Calculated properties

HSE06 hybrid DFT run on Hg2ZnCd7S4Se6 (Cm) (remark: doubtful: it includes the strain energy of another functional's geometry) finished: HgZn4S2Se3–HgCd4S2Se3 mixing energy (R3m endmembers as reference) = 1.955 meV atom⁻¹